{"compound": "gallium arsenide (GaAs)", "system": "Pt at an interstitial site, charge +1, spin 1/2, about C1 symmetry, nucleus: Pt with 3 As at 2.36 to 2.62 Å and 3 Ga at 2.43 to 2.73 Å, part of the defect, 2.36 Å from the atom with the most spin", "method": "DD-PBE0 on HSE06 geometries", "spin-up minus spin-down electron count in the atom's Voronoi cell [electrons]": 0.143}
{"compound": "(001)-oriented anatase TiO2 after surface hydroxylation (4.7 × 10¹⁴ terminal OH groups/cm²)", "system": "C atom (in C7H18NSi, which has no bond to the surface; bonded to 3 H and Si; C-Si 1.85 Å; one of 2 alike) of reacted trimethyl(pyrrolidino)silane (turned into C7H18NSi (with H from the slab, with no bond to the surface)), θ = 0.78 nm⁻²", "method": "HSE06 ΔSCF on r2SCAN+rVV10 geometries", "remark": "not checked against measurements; the real surface's full reconstruction is left out; other products may be lower", "core-level C 1s binding-energy shift (relative to C bonded to 3 H and Si in gaseous SiMe3(NC4H8)) [eV]": 0.82}
{"compound": "InGaZnO4", "space_group": "P2/m", "system": "interstitial O next to interstitial O, with its cations ordered, net spin 0 μB at charge +2 and 1 μB at charge +1, in a metastable form at charge +2", "method": "DD-r2SCAN", "remark": "a lower electronic state was found; one charge is never the lowest (negative U); the pair isn't bound at some charges; such values missed their lab check", "relaxation energy in charge state +2, from the equilibrium geometry of charge state +1 [eV]": 1.47}
{"compound": "tungsten disilicide (WSi2)", "space_group": "No. 139", "system": "W on Si's site paired with one Si vacancy", "method": "DFT-PBEsol", "remark": "the same calculation in r2SCAN missed its lab check on diffusion in compounds; may not be converged with the cell's size", "effective E_f of the defect in stoichiometric material at 300 °C [eV]": 5.15}
{"compound": "amorphous 5:1:6 indium-gallium-zinc oxide", "system": "O atom (neighbours Zn at 2.03 Å (which has 4 O), In at 2.14 Å (3 O), In at 2.17 Å (5 O), In at 2.21 Å (6 O); 3.26 Å from the defect) at an O vacancy with one H 2.7 Å away (charge 0; as H on metal; the missing O was bonded to 2 In and 2 Zn; the metals nearest to the vacant site are In at 2.0 Å, Zn at 2.0 Å, In at 2.2 Å, Zn at 2.7 Å and Ga at 3.6 Å)", "method": "LAK on r2SCAN geometries", "remark": "not checked against measurements; a learned potential made the glass; this form is never the stable one in HSE06", "isotropic ¹⁷O hyperfine constant a_iso [MHz]": -44.4, "¹⁷O HFC tensor principal value of least magnitude [MHz]": -35.6, "principal ¹⁷O HFCC (middle in magnitude) [MHz]": -35.9, "principal ¹⁷O hyperfine coupling constant of largest magnitude [MHz]": -61.8}
{"compound": "clean rhodium (111) surface", "system": "ordered monolayer of the phosphonic acid C4H11O3P (R-PO(OH)2 → RPO3H* + ½ H2, R = butyl)", "method": "BEEF-vdW on rev-vdW-DF2 geometries", "remark": "this kind of calculation missed its lab check", "energetically most favorable coverage on a per-molecule basis (out of 3.22, 4.02 and 4.6) [molecules/nm²]": 3.22}
{"compound": "hafnium carbide (HfC)", "space_group": "No. 225", "system": "vacancy-assisted Ru migration, Hf-site substitutional–vacancy pair, vacancy also on the Hf site", "method": "DFT (r2SCAN)", "q_Bader(Ru) at the transition state [e]": 0.38, "magnetic moment of Ru at the transition state [μ_B]": 0, "saddle-point relaxation volume [Å³]": -1.4, "shortest Ru-C interatomic distance at the saddle point [Å]": 1.99}
{"compound": "isolated Pt adatom on W(100)", "method": "transition-state theory on r2SCAN+rVV10", "remark": "this method missed its lab check on barriers; a lower route may have been missed; the slab's magnetism may be an artefact", "k_hop per path along the easiest direction (T = 25 °C) [s⁻¹]": 0.0089, "k_hop per path along the easiest direction (T = 100 °C) [s⁻¹]": 6.5, "k_hop per path along the easiest direction (T = 250 °C) [s⁻¹]": 12000, "k_hop per path along the easiest direction (T = 400 °C) [s⁻¹]": 760000}
{"compound": "amorphous In2O3", "system": "O atom (bonded to 3 In; to 4 In without the defect; 3.48 Å from the defect) at interstitial H (charge +1; as a hydroxyl; nearest metals In at 2.4 Å, In at 2.7 Å, In at 2.7 Å, In at 2.8 Å and In at 2.8 Å)", "method": "HSE06 on r2SCAN geometries", "remark": "such values missed their lab check; a learned potential made the glass", "nuclear quadrupole coupling constant C_Q of ¹⁷O [MHz]": -2.89}
{"compound": "a C dangling bond (backed by three Si, a C adatom over a second-layer C) near the interface of SiO2 on the polar faces of 4H-SiC", "system": "0.5 Å into the amorphous SiO2 from interface 1, the Si face, (0001), of 4H-SiC against SiO2, total charge +1, reaction: among the atoms of C-H + H in a bond of the channel, a step that breaks C-H, Si-C and Si-H and forms C-Si and C-H", "method": "r2SCAN + transition-state theory with a kT/h prefactor", "remark": "one path at one site in one model; a more direct path may be much lower; the same calculation in HSE06 missed its lab check", "log10 of the zero-point-energy-corrected forward reaction frequency in Hz (s⁻¹) at 125 °C": 2.8, "log10 of the zero-point-energy-corrected forward reaction frequency in Hz (s⁻¹) at 400 °C": 7.2, "common logarithm of the zero-point-corrected back-reaction rate in s⁻¹ at 125 °C": -29.2, "common logarithm of the zero-point-corrected back-reaction rate in s⁻¹ at 400 °C": -11.8}
{"compound": "cobalt disilicide (CoSi2)", "space_group": "No. 225", "system": "added P atom, having replaced one Co by kick-out, that Co pushed off its site", "method": "RPBE", "remark": "not checked against measurements; a host atom left its site as it relaxed; probably only metastable against splitting into two defects", "formation energy relative to the most stable P site in the extreme Co-rich limit, where a native defect has zero formation energy [eV]": 1.18, "formation energy relative to the most stable P site in the extreme Si-rich limit, where a native defect has zero formation energy [eV]": 1.11, "formation energy relative to the most stable P site, at the midpoint of the chemical potential range [eV]": 0.95}
{"compound": "beta-silicon carbide", "system": "H at an interstitial site complexed with antisite C on the Si sublattice, 3C, Q = 0 e, C3v geometry", "method": "DFT (r2SCAN)", "shortest H–C bond length at the defect [Å]": 1.096, "average distance between the defect C atom and 3 neighboring C atoms [Å]": 1.582, "total spin moment m_spin [μ_B]": 1}
{"compound": "a-SiO2 terminated by OH at an areal density of 4.1 nm⁻²", "system": "band of the antisymmetric C-H stretch of CH3 bonded to N (the higher in wavenumber of 2 such; 2 modes per cell) at the reacting site before the step O-H* + (O)2Hf(C5H5)(NMe2)* → (O)3Hf(C5H5)* + HNMe2 (earlier: HfCp(NMe2)3 binds at O-H and loses NMe2 as HNMe2, then the grafted group loses NMe2 as HNMe2 to another O-H), 1.5 nm² per periodic cell", "method": "r2SCAN+rVV10", "remark": "such values missed their lab check in r2SCAN+rVV10; one small patch, and a learned potential made the glass", "intensity-weighted mean harmonic frequency [cm^-1]": 3066, "anharmonic frequency (Morse estimate) [cm^-1]": 2935, "harmonic freq. (deuterated, H → D) [cm^-1]": 2271}
{"compound": "reaction Al(N(CH3)2)(Cp)* → Al(Cp)* + N(CH3)2* on Al-terminated D023-ZrAl3(110)", "method": "optB88-vdW//rev-vdW-DF2", "remark": "this method puts whole depositions too far uphill", "energy of reaction with all species adsorbed separately [eV]": -0.07}
{"compound": "gas-phase protonolysis TS for MoCl3I2 + HI → MoCl2I3 + HCl", "system": "on the doublet potential energy surface", "method": "ωB97X-D3(BJ)", "breaking Mo–Cl bond length [Å]": 2.50, "Mayer bond index of the breaking Mo···Cl bond": 0.71, "breaking H–I bond length [Å]": 1.78, "Mayer bond index of the breaking H···I bond": 0.61, "d(Mo–I) of the forming bond [Å]": 2.91, "Mayer bond order of the incipient Mo···I bond": 0.62}
{"compound": "monatomic chlorine adsorbed on the (110) facet of RhAl terminated by both Al and Rh after uptake of 7.9 phosphorus adatoms per square nanometer", "system": "slab cell with a surface area of 1.01 nm²", "method": "rev-vdW-DF2", "remark": "the layer has a lower arrangement that the search missed; the search may have missed a lower arrangement of the layer", "net charge of the adsorbed species by Bader analysis [e]": -0.78, "ΔΦ_ads [eV]": 0.32, "highest-frequency harmonic mode of the adsorbate [cm^-1]": 270}
{"compound": "amorphous indium-gallium oxide (1:2 In:Ga)", "system": "O atom (bonded to 3 In and 1 Ga; 2.41 Å from the defect) at an O vacancy holding one H (charge +1; as H on metal; the missing O was bonded to 3 In and 1 Ga; nearest metals Ga at 1.9 Å, In at 2.1 Å, In at 2.3 Å, In at 2.7 Å and In at 3.6 Å)", "method": "DFT (r2SCAN)", "remark": "not checked against measurements; a learned potential made the glass; without the cell's charged background, about 0.2 eV higher per unit of positive charge; with the core hole its sign may differ", "initial-state O 1s core-level binding energy shift relative to the O average in the defect-free film [eV]": 0.30, "initial-state O 1s core-level binding energy shift relative to the same atom in the defect-free structure [eV]": 0.18}
{"compound": "gallium nitride (GaN)", "system": "H at an interstitial site complexed with an Al dopant on a Ga site, spin-polarized, total moment 1 μB at charge state 0 and 0 μB at charge state -1", "method": "hybrid DFT (HSE06)", "remark": "one charge is never the lowest (negative U); the pair isn't bound at some charges; such energies were too low in their lab check", "vertical emission energy for radiative capture of an electron by the defect in charge state 0 [eV]": 0.20, "vertical absorption energy for exciting an electron from the defect at charge -1 to the conduction band [eV]": 2.25, "vertical photoluminescence energy for hole capture at charge -1 [eV]": 0.96, "vertical excitation energy from the VBM to the defect level, initial charge state 0 [eV]": 3.02}
{"compound": "BiSbTe3", "space_group": "P2/m", "system": "Ti on Sb's site, an ordered alloy", "method": "r2SCAN+rVV10 with HSE06 band edges", "remark": "an unsure finite-size correction; such peaks were too low in GaN; this method missed its lab check on levels", "photoluminescence peak energy for radiative recombination of a valence-band hole with the defect in charge state 0 [eV]": 0.22}
{"compound": "copper (Cu)", "space_group": "No. 225", "system": "Mn-P pair (Mn on Cu's site and P on Cu's site), 108-site supercell, pair separation 4.41 Å, lattice-site separation 4.37 Å, 2 common host neighbors", "method": "DFT (r2SCAN)", "remark": "this method missed its lab check on indium's pairs in Cu and Ag", "binding energy of the complex (positive if association is favoured) [eV]": 0.003}
{"compound": "equiatomic iron-cobalt (CoFe)", "space_group": "No. 221", "system": "tensile loading in the [110] direction, uniaxial stress state", "method": "DFT-PBEsol", "magnetic moment per 2-atom cell at 0% tensile strain [μ_B]": 4.46, "magnetic moment per 2-atom cell at 1% tensile strain [μ_B]": 4.47, "magnetic moment per 2-atom cell at 2.5% tensile strain [μ_B]": 4.47, "magnetic moment per 2-atom cell at 5% tensile strain [μ_B]": 4.47, "magnetic moment per 2-atom cell at 7.5% tensile strain [μ_B]": 4.46, "magnetic moment per 2-atom cell at 10% tensile strain [μ_B]": 4.46}
{"compound": "CoSi", "space_group": "P213", "system": "antisite disorder, long-range order parameter 0.90, where 1 is ordered and 0 random, begun with parallel moments", "method": "LDA on PBEsol geometries", "magnetic moment magnitude averaged over atoms [μ_B]": 0.04, "maximum magnitude of the on-site magnetic moment [μ_B]": 1.40}
{"compound": "aluminum nitride (AlN)", "system": "Si dopant on an Al site complexed with a Li dopant on an Al site, spin-1/2 center with charge 0 and roughly C1 symmetry", "method": "DD-PBE0 on HSE06 geometries", "total aluminum spin population [electrons]": 0.00, "total lithium spin population [electrons]": 0.02, "total nitrogen spin population [electrons]": 0.98, "total silicon spin population [electrons]": 0.00}
{"compound": "gallium antimonide (GaSb)", "system": "Sb vacancy complexed with a Si dopant on a Sb site, charge 0, C1 symmetry, local vibrational mode: the 2nd highest of 3", "method": "HSE06 at r2SCAN's lattice", "harmonic vibrational frequency (64-site supercell, single k-point) [cm^-1]": 369}